[PBEsol] MgCdSn₂Sb₄ [#82]: volume = 34.3 Å³ per atom
[r²SCAN+SOC] Au₅Cu [#123]: volume = 16.4 Å³ per atom
[LDA] LiSnP [#156]: volume = 21.1 Å³ per atom
[AM05] PtGaGe [F-43m]: volume = 17.5 Å³ per atom
[HISS] Ca₂N₂Cl [#15]: volume = 16.9 Å³ per atom
[r2SCAN] Hg₆S₅Te [#156]: volume = 27.5 Å³ per atom
[SCAN+rVV10] MgSe [#160], uniaxial strain ε = +3% along [11̄00]: volume = 26.1 Å³ per atom
[r²SCANh] wurtzite SiGe, external pressure of 1 GPa: volume = 20.9 Å³ per atom
[PBEsol] MgY₃N [#221]: volume = 22.4 Å³ per atom
[PBEsol] AgLiTe [#62]: volume = 21.2 Å³ per atom
[SevenNet-0+D3(BJ) (machine-learned potential)] W₂SeS₂Te [#1]: volume = 20.0 Å³ per atom
[HSE06] LiCuGa2Se4 [I-4]: volume = 22.7 Å³ per atom
[PBEsol] Cd₂ZnSe₃ [#9]: volume = 26.0 Å³ per atom
[r²SCAN+SOC] CaAg₂Sn [#123]: volume = 22.2 Å³ per atom
[r2SCAN] HgMg₂SSe₂ [#156]: volume = 26.1 Å³ per atom
[SCAN] HfZrMo₂ [#225]: volume = 18.1 Å³ per atom
[PET-OMAD-S (machine-learned potential)] BaZn₃Ga [#107]: volume = 21.2 Å³ per atom
[BLYP] HfCo₂Au [#123]: volume = 15.1 Å³ per atom
[HISS+SOC] BaHBrCl [#6], external pressure of 1 GPa: volume = 26.1 Å³ per atom
[HSE06] MgCdZnTeSe₂ [#5]: volume = 28.1 Å³ per atom
[PET-MAD-S 1.6 (machine-learned potential)] Cd₂SnGeN₄ [#82]: volume = 14.3 Å³ per atom
[optB86b-vdW] MnCo₃Ga₄ [#123], uniaxial strain ε = +3% along [001]: volume = 12.1 Å³ per atom
[rMS-RPBEl] BaCdOSe [#186], (0001) in-plane biaxial strain of -0.75%: volume = 26.2 Å³ per atom
[HSE06] L21 Fe₂MnGa (remark: not the ground state; doubtful): volume = 14.2 Å³ per atom